Formula  Symmetry  System  Theory  Remark  Result
t-ZrO2 (112) slab in vacuum (P42/nmc, 8 cation layers)  -  ε∥ = -1.5% (biaxial), both faces clean, (hkl) in the 3.6 × 3.6 × 5.2 Å setting  LDA on r2SCAN+rVV10 geometries  not checked against measurements  surface energy (mean of both faces, relative to the equally strained crystal) 1.82 J/m²; energy relative to the bulk monoclinic (P21/c) phase without strain 559.9 meV per cation; energy of the equally strained crystal that it was cut from relative to the bulk monoclinic (P21/c) phase without strain 49.8 meV per cation; magnitude of the difference between its faces' vacuum levels 0.00 eV
SiF3CH3* → CH3* + SiF3* on Si-terminated RhSi(011) (MnP-type, b < a < c)  -  -  RPBE//rev-vdW-DF2  not checked against measurements  reaction energy (each species adsorbed separately) -0.45 eV
bare W(110) surface  -  reaction SiH2(NEt2)2 → SiH(NEt2)2* + H* (SiH2(NEt2)2 = bis(diethylamino)silane), slab cell with a surface area of 1.13 nm²  r2SCAN+rVV10  this method missed its lab check on barriers; crowded by its periodic images  activation barrier (from the adsorbed state) 0.11 eV
amorphous SiO2 surface bearing 4.1 OH groups per nm²  -  tetraisopropoxohafnium adsorbed on a full inhibitor layer of bis(dimethylamino)dimethylsilane (bound by SiMe2(NMe2)2 + H* → SiC4H12N* + C2H7N; 2.1 per nm²), less one molecule per cell,, slab cell with a surface area of 1.45 nm²  transition-state theory on optB88-vdW//r2SCAN+rVV10  not checked against measurements; crowded by its periodic images; one patch of a glass that a learned potential made; the reference layer relaxed to a lower form; the slab has a lower form; with estimated vibrations  Arrhenius activation energy of molecular desorption (250 °C) 1.52 eV; log10 of the rate constant of molecular desorption in s⁻¹ (150 °C) 1.8; log10 of the rate constant of molecular desorption in s⁻¹ (250 °C) 5.2; log10 of the rate constant of molecular desorption in s⁻¹ (350 °C) 7.6
bare Ru(0001) surface  -  reaction [C2H5O]* + MoCl5 → Cl* + [C2H5O]MoCl4 at a full inhibitor layer of ethanol (bound by EtOH → C2H5O* + ½ H2; 5.7 per nm²), slab cell with a surface area of 1.57 nm²  r2SCAN+rVV10  not checked against measurements; a lower path may exist; from a constrained structure, not a true saddle; the products lie above the transition state; the top may be a constrained point on the way into the layer  transition-state energy (relative to the separated reactants) -0.97 eV
bixbyite In2O3  Ia-3  Os on In's site, in its lowest form at each charge  DFT-r2SCAN  not checked against measurements  relaxation volume (charge +3, Fermi level at the valence band top) 0.8 Å³; relaxation volume (charge +3, Fermi level at the conduction band bottom) 17.0 Å³
amorphous Si3N4 with 4.3 NH2 and 4.3 NH per nm²  -  Br atom (in Br3Hf; bonded to Hf; accepting an H bond from N; one of 2 alike) of reacted HfBr4 (split into Br3Hf (on N) and Br (on Si)), coverage 0.86 per nm²  r2SCAN ΔSCF on r2SCAN+rVV10 geometries  its lab check passed, but had no case like this; one small patch, and a learned potential made the glass; the surface is metastable, as it has a lower form; other products may be lower  core-level Br 3d5/2 binding energy (from the vacuum level of the adsorbate-free surface, calibrated to one measured line) 73.35 eV
MeOH adsorbed on fluorinated α-Al2O3(0001), with 15.3 bridging F per nm²  -  adsorbed as the whole molecule, 0.73 per square nanometre  r2SCAN+rVV10  not checked against measurements  adsorption energy (negative if bound) -0.25 eV
AlN(10-10), with one NH2 on each top Al and one H on each top N  -  band of the bend of NH bonded to three Al (the 2nd highest in wavenumber of 4 such; one mode per cell) at the reacting site after the step N-H* + SiMe3(NMe2) → N-SiMe3* + HNMe2, 0.9 nm² cell  r2SCAN+rVV10  the product may have lower forms  harmonic wavenumber 971 cm-1; harmonic wavenumber with D in place of H 763 cm-1
4H-carborundum  P63mc  Fe_C defect, 4H, C k site, neutral charge state, off-site Fe (interstitial–vacancy-like), defect concentration 1×10²⁰ cm⁻³  PBEsol (partly with r2SCAN force constants) + T-matrix and Boltzmann transport  the same calculation in r2SCAN missed its lab check; from a small supercell, whose images affect the defect strongly  mean phonon-defect scattering rate (2 THz) 0.98 ns⁻¹; mean phonon-defect scattering rate (3 THz) 15 ns⁻¹; mean phonon-defect scattering rate (4 THz) 200 ns⁻¹; mean phonon-defect scattering rate (6 THz) 200 ns⁻¹; mean phonon-defect scattering rate (8 THz) 150 ns⁻¹; mean phonon-defect scattering rate (12 THz) 150 ns⁻¹
gas-phase reaction Sc(OEt)3 → Sc(OH)(OEt)2 + C2H4  -  -  transition-state theory on ωB97M-V//PBE0-D3(BJ)  not checked against measurements  log10 of the high-pressure rate constant in s⁻¹ (200 °C) -17.6; log10 of the high-pressure rate constant in s⁻¹ (300 °C) -12.1; log10 of the high-pressure rate constant in s⁻¹ (400 °C) -8.3
an O vacancy in amorphous In-Ga-Zn oxide (In:Ga:Zn = 2:1:1)  -  171-atom sample no. 6, Fermi level at the conduction band minimum, against ½O2  DFT-HSE06  a learned potential made the glass; not checked against measurements  formation energy at the most stable site (charge +2) 1.81 eV; formation energy at the most stable site (charge 0) 2.50 eV
an isolated pair of neutral Kr and Ag atoms  -  lowest electronic state found, head-on collision, by centre-of-mass energy  scalar-relativistic MP2  not checked against measurements; less sure, as one determinant describes the pair poorly  distance of closest approach (at 1000 eV) 0.665 Å
Mo(110)-(2×1)-O (θ = 1/2, 3-fold hollow sites)  -  Mo atom (bonded to 5 Cl) of intact adsorbed MoCl5, surface coverage 0.89 nm⁻²  RPBE ΔSCF on r2SCAN+rVV10 geometries  its lab check passed, but had no case like this; partly dissociated, with a bond stretched by over 18%; at best metastable, as a reacted form is lower; about the mean of a spin-split line; less sure for a transition metal in a compound  core-level Mo 3d5/2 binding energy (from the Fermi level, calibrated to one measured line) 228.97 eV; core-level Mo 3d5/2 binding-energy shift (relative to the substrate's own line) 1.07 eV
wurtzite-structure AlN containing 8.33 at.% zinc and 8.33 at.% zirconium relative to total cations  -  (0001)-oriented film at -1% biaxial strain, single Al40Zn4Zr4N48 special quasirandom structure  DFT (LDA)  not checked against measurements  longitudinal sound speed along c at open circuit 9.67 km/s
gas-phase dissociative electron attachment e⁻ + TiCl3(NEt2) → TiCl3⁻ + NEt2  -  -  r2SCAN-D4//ωB97X-D3(BJ)  not checked against measurements  thermochemical threshold energy at 0 K 1.34 eV
otherwise adsorbate-free Si(001)-(2×1)  -  reaction SnH2* → SnH* + H* (decomposition of an adsorbed fragment; the group's H moves to a surface Si atom that is bonded to its site) bridging neighbouring atoms of two dimers in one row (Si and Si), lateral cell area of 2.36 nm²  r2SCAN+rVV10  a state with two lone dangling bonds may have a lower, spin-polarized form  length of the new H-Si bond in the product 1.50 Å
the reaction SiCl2I2* → SiCl2I* + I* on Si-terminated hexagonal MoSi2(10-11)  -  -  harmonic transition-state theory on optB88-vdW//rev-vdW-DF2  the same calculation in rev-vdW-DF2 missed its lab check on barriers; the surface itself rearranges  log10 of the forward rate constant in s⁻¹ (200 °C) 7.6; log10 of the forward rate constant in s⁻¹ (300 °C) 8.5; log10 of the forward rate constant in s⁻¹ (400 °C) 9.1; log10 of the backward rate constant in s⁻¹ (300 °C, per site at unit coverages) -2.6; log10 of the reaction probability per collision from the gas (300 °C) -2.5
Si DB (three C back bonds) with the DB atom replaced by B near the interface of SiO2 on the (0001) and (000-1) faces of 4H-SiC  -  in the 4H-SiC, 0.8 Å away from interface 1 with SiO2, Si face (0001)  DFT-HSE06  one site in one model; shallow levels aren't counted  stable charge across the gap of 4H-SiC 0.00 e
elemental tantalum (Ta)  Im-3m  C hopping between interstitial positions, highest-energy TS for 3D migration, C neighbors: 4 Ta  DFT-r2SCAN  -  Bader charge of C -1.72 e; Bader volume of C 11.2 Å³
the gas-phase ion-pair formation e⁻ + MoH2F3 → MoHF3⁺ + H⁻ + e⁻  -  -  r2SCAN-D4//ωB97X-D3(BJ)  not checked against measurements  thermochemical threshold energy at 0 K 10.45 eV
a free-standing (100) film of 8 cation layers cut from tetragonal (P42/nmc) Hf0.5Zr0.5O2  -  indexed on a 3.6 × 3.6 × 5.2 Å cell, Hf and Zr in alternate planes, with 3 H2O taken up on each face per 37 Å² cell  r2SCAN+rVV10  this method missed its lab check; it may have no barrier to the lower form; rough, as the bare film leaves this phase; only metastable  energy change from the bare film (per H2O taken up, negative if favorable) -1.363 eV
InGaZnO4  P2/m  F on O's site next to interstitial F, Ga and Zn ordered in rows, charge +2, spin 1, on the O site with 2 Ga and 2 Zn at a mean 1.99 Å, about C1 symmetry, nucleus: F with 1 Ga at 1.84 Å, part of the defect, 5.86 Å from the atom with the most spin  r2SCAN on HSE06 geometries  the defect's images may have set the spin's place  net spin on the atom (in its Voronoi cell) 0.001 electrons
organosilicate glass (SiCOH) with one methyl group to each Si (modelled as Si22C22O33H66)  -  reaction Si-O + HBr → Si-Br + H-O of one molecule with one Si-O bond, at one 1.64 Å bond picked for a low transition state, with the attacked Si bonded to O at 1.61, O at 1.64, O at 1.64 and C at 1.84 Å, and the leaving O to 2 Si at an angle of 127° to the bond  PBE0-D3(BJ) on r2SCAN+rVV10 geometries  not checked against measurements; the glass is a bond-switching model  energy of the molecule beside the bond before it reacts (relative to the free gas and the empty glass) -0.51 eV
ion-pair production in the gas phase (e + AuCl(PH3) → Au(PH3)⁺ + Cl⁻ + e)  -  -  ωB97M-V//ωB97X-D3(BJ)  not checked against measurements  thermochemical threshold energy at 0 K 7.34 eV
EtOH adsorbed on bare GaAs(110)  -  adsorbed as the whole molecule, 0.74 per square nanometre  rev-vdW-DF2//r2SCAN+rVV10  the same calculation in r2SCAN+rVV10 missed its lab check  adsorption energy (negative if bound) -0.90 eV
VH(g) + e⁻ → V(g) + H⁻(g)  -  -  B2GP-PLYP-D3(BJ)//ωB97X-D3(BJ)  not checked against measurements; a ground state's spin is unsure  thermochemical threshold energy at 0 K 1.78 eV
SiH2F2 adsorbed on Si-terminated PtSi(011) (axes b < a < c)  -  -  rev-vdW-DF2  -  zero-point energy change on adsorption 0.02 eV; net Bader charge on the adsorbate -0.05 e; work function change on adsorption (one adsorbate per 1.58 nm²) 0.19 eV; highest harmonic wavenumber of the adsorbate 2216 cm-1
titanium (Ti)  P63/mmc  Cu replacing Ti at the I2 fault, (0001) plane,  DFT-r2SCAN  this method probably overstates the magnetism  distance from Cu to its nearest atom (on the site nearest the fault plane) 2.862 Å; distance from Cu to its nearest atom (far from the fault) 2.82 Å; relaxation volume (far from the fault) -6.4 Å³
oxygen vacancy (V_O) in the vicinity of the Al2O3/Al0.25Ga0.75N(0001) interface  -  2.9 Å into amorphous Al2O3 from interface 2 (N face, (000-1), of Al0.25Ga0.75N), site bonded to 3 Al, EF at the Al0.25Ga0.75N VBM, relative to O2 molecules  HISS  one site in one model; not checked against measurements  formation energy (charge +1) 4.14 eV; formation energy (charge 0) 6.19 eV
SiHBr3(a) → SiBr3(a) + H(a) on the Si-terminated (10-12) face of NbSi2  -  -  r2SCAN+rVV10//rev-vdW-DF2  the same calculation in rev-vdW-DF2 missed its lab check; no saddle was found on the path; the top lies below the separated reactants or products  energy of the proposed path's top above the adsorbed reactant -0.03 eV; energy of the proposed path's top relative to the gas-phase reactant -0.49 eV
aqueous [Ni(HO2)(H2O)5]⁺  -  octahedral, triplet, ligand bound by 1 O, protonated at O; ligand, in any protonation state: peroxide  ωB97M-V/SMD//B3LYP-D4 with 12 explicit outer waters  -  total intrinsic atomic orbital charge on the outer waters 0.28 e